At the PBEsol level, a neutral K self-interstitial (Kᵢ) in potassium cadmium bromide K₄CdBr₆ (R3̄c) (44-atom simulation cell, with respect to the elemental phases) shows a defect formation energy of 0.23 eV.
According to LDA, the neutral Cd vacancy (VCd) (site 4 of 6) in Cd6 S1 Te5 (P3m1) (36-atom simulation cell, with respect to the elemental phases) (remark: doubtful: it includes the strain energy of another functional's geometry) has a defect formation energy of 2.60 eV.
According to PBEsol, neutral antisite Se on the Te sublattice (SeTe) (site 1 of 4) in ordered Mg₀.₁₂₅Cd₀.₈₇₅Se₀.₅Te₀.₅ (P3m1) (48-atom simulation cell, with respect to the elemental phases) has a defect formation energy of -0.41 eV.
At the PBEsol level, the neutral La vacancy (VLa) (site 2 of 2) in lanthanum aluminum selenide La₅AlSe₈ (I4̄) (28-atom simulation cell, with respect to the elemental phases) (remark: doubtful) shows a defect formation energy of 3.41 eV.
At the LDA level, the neutral O interstitial (Oᵢ) in Al1 In5 P1 Sb5 (P1) (36-atom simulation cell, with respect to the elemental phases) (remark: doubtful: it includes the strain energy of another functional's geometry) shows a defect formation energy of -2.44 eV.
At the HSE06 level, the neutral Sn vacancy (VSn) (site 2 of 2) in ordered Sn₀.₂₅Si₀.₂₅Ge₀.₅ (C222) (24-atom simulation cell, with respect to the elemental phases) (remark: doubtful: it includes the strain energy of another functional's geometry) shows a defect formation energy of 2.95 eV.
According to LDA, the neutral Si vacancy (VSi) (site 1 of 3) in ordered Si₀.₅Ge₀.₁₂₅Sn₀.₃₇₅ (Amm2) (32-atom simulation cell, with respect to the elemental phases) (remark: doubtful: it includes the strain energy of another functional's geometry) has a defect formation energy of 1.45 eV.
According to mBEEF, neutral antisite Cs on the K sublattice (CsK) (next to 3 Bi, 3 Cs and 3 Rb) in ordered Cs₀.₅Rb₁.₅KBi (P3m1) (32-atom simulation cell, with respect to the elemental phases) (remark: doubtful: it includes the strain energy of another functional's geometry) has a defect formation energy of 0.25 eV.
At the HSE06 level, neutral antisite Ge on the Cu sublattice (GeCu) (8-fold site) in calcium copper aluminum germanide Ca₂Cu₃AlGe₄ (P4̄m2) (30-atom simulation cell, with respect to the elemental phases) (remark: doubtful: it includes the strain energy of another functional's geometry) shows a defect formation energy of 1.09 eV.
According to PET-OMat-S (machine-learned potential), neutral antisite Ag on the Zr sublattice (AgZr) in Ag2 Cs1 Rb1 Te4 Zr1 (P2) (36-atom simulation cell, with respect to the elemental phases) has a defect formation energy of 4.25 eV.
According to PET-OMat-S (machine-learned potential), neutral antisite La on the Pt sublattice (LaPt) (site 1 of 3) in ordered LaPt₂Ge₀.₅Si₁.₅ (P4̄m2) (30-atom simulation cell, with respect to the elemental phases) has a defect formation energy of 2.31 eV.
At the MACE-MPA-0 (machine-learned potential) level, the neutral Hf vacancy (VHf) (3-fold site) in C2 Hf3 Sb1 (P6₃/mmc) (48-atom simulation cell, with respect to the elemental phases) shows a defect formation energy of 3.69 eV.
At the r2SCAN level, a neutral Ru vacancy (next to 4 Al and 4 Ti) in Ti2TaRu6Al3 (P-3m1) (36-atom cell, from the pure elements) shows a defect formation energy of 2.57 eV.
At the r2SCAN level, the neutral W vacancy (VW) (site 2 of 2) in Nb₃W₄ intermetallic (R3) (supercell of 35 atoms, under niobium-rich conditions) shows a defect formation energy of 4.14 eV.
According to r2SCAN, the neutral Mn vacancy (VMn) in CaMn₄Al₈ intermetallic (I4/mmm) (26-atom simulation cell, with respect to the elemental phases) (remark: doubtful: it includes the strain energy of another functional's geometry) has a defect formation energy of -0.59 eV.
According to MACE-MPA-0 (machine-learned potential), the neutral As vacancy (VAs) (site 1 of 4) in indium aluminum arsenide InAl₅As₆ (R3) (24-atom simulation cell, with respect to the elemental phases) has a defect formation energy of 3.80 eV.
At the AM05 level, neutral antisite S on the Sn sublattice (SSn) (site 2 of 2) in Hf3 S3 Se7 Sn2 (P3m1) (45-atom simulation cell, with respect to the elemental phases) (remark: doubtful: it includes the strain energy of another functional's geometry) shows a defect formation energy of 2.14 eV.
According to r2SCAN, the neutral O interstitial (Oᵢ) in Au₂Ag intermetallic (I4/mmm) (supercell of 27 atoms, under silver-rich conditions) (remark: doubtful) has a defect formation energy of 0.78 eV.
According to r2SCAN, the neutral Rh vacancy (VRh) (next to 10 Rh and 2 Ru) in Ru₅Rh₇ intermetallic (P2/m) (supercell of 24 atoms, under ruthenium-rich conditions) has a defect formation energy of 2.13 eV.
According to r2SCAN+rVV10, neutral antisite Pb on the Se sublattice (PbSe) (site 3 of 4) in magnesium lead selenide MgPb₇Se₈ (P1̄) (32-atom simulation cell, with respect to the elemental phases) (remark: doubtful: it includes the strain energy of another functional's geometry) has a defect formation energy of 3.29 eV.
According to r2SCAN, neutral antisite Co on the Ti sublattice (CoTi) in TiTaIr₂Co₄ intermetallic (Pmm2) (32-atom simulation cell, with respect to the elemental phases) (remark: doubtful) has a defect formation energy of 1.31 eV.
According to HSE06, a neutral S self-interstitial (Sᵢ) in ordered La₃AsSe₀.₅S₁.₅ (C2/m) (36-atom simulation cell, with respect to the elemental phases) (remark: doubtful: it includes the strain energy of another functional's geometry) has a defect formation energy of -0.43 eV.
At the r2SCAN+rVV10 level, the neutral O interstitial (Oᵢ) in tantalum chromium phosphide TaCrP (P31m) (27-atom simulation cell, with respect to the elemental phases) (remark: doubtful: it includes the strain energy of another functional's geometry) shows a defect formation energy of -0.85 eV.
At the PBEsol level, the neutral Pd vacancy (VPd) in CaPdAu intermetallic (C2/m) (36-atom simulation cell, with respect to the elemental phases) shows a defect formation energy of 1.78 eV.
According to PBEsol, the neutral Pd vacancy (VPd) (next to 8 Pd and 4 Zr) in ZrPd₆Ga intermetallic (P4/mmm) (32-atom simulation cell, with respect to the elemental phases) has a defect formation energy of 2.18 eV.
According to OFR2, the neutral Ni vacancy (VNi) in PtNiAl₂ intermetallic (I4̄m2) (36-atom simulation cell, with respect to the elemental phases) (remark: doubtful: it includes the strain energy of another functional's geometry) has a defect formation energy of 1.20 eV.
According to r2SCAN+SOC, a neutral Au vacancy (next to 10 Au and 2 Ca) in CaAu7 (Fm-3m) (32-atom cell, Au-rich) has a defect formation energy of 0.33 eV.
According to LDA, a neutral Ca self-interstitial (Caᵢ) in Ca₂Mg₅Y intermetallic (I4/mmm) (32-atom simulation cell, with respect to the elemental phases) (remark: doubtful: it includes the strain energy of another functional's geometry) has a defect formation energy of 0.99 eV.
At the PET-MAD-S 1.6 (machine-learned potential) level, a neutral P-on-Ga antisite (next to 3 As and 1 P) in Ga2Al5PAs6 (Cm) (28-atom cell, from the pure elements) shows a defect formation energy of 2.55 eV.
At the PBEsol level, a neutral P vacancy (next to 2 Nb and 4 W) in TaNb2WP4 (Pmm2) (32-atom cell, from the pure elements) shows a defect formation energy of 3.87 eV.
At the r2SCAN level, the neutral F vacancy (VF) (site 5 of 6) in cesium silver fluoride CsAg₃F₆ (P1) (30-atom simulation cell, with respect to the elemental phases) shows a defect formation energy of 2.15 eV.
At the WC level, a neutral Pb vacancy (site 1 of 8) in Pb8S5Se3 (Pm) (32-atom cell, from the pure elements) (remark: doubtful: it includes the strain energy of another functional's geometry) shows a defect formation energy of 2.68 eV.